First-principles data

[SCAN+rVV10] Po6Bi4As2Se3 [C2/m, No. 12] (remark: doubtful: it includes the strain energy of another functional's geometry): ΔH_mix relative to Po2As2Se (R-3m) and Po2Bi2Se (R-3m) = 27.69 meV/atom